ScRh3Co3Ge4 (space group P-6m2) by DFT-PBE => theoretical band gap on the k-point mesh, which may exceed the true gap (0 if below 0.1 eV) 0.00 eV
Pr2Fe3CoSi4 (space group P4mm) by DFT-PBE (remark: 4f levels left out) => theoretical band gap on the k-point mesh, which may exceed the true gap (0 if below 0.1 eV) 0.00 eV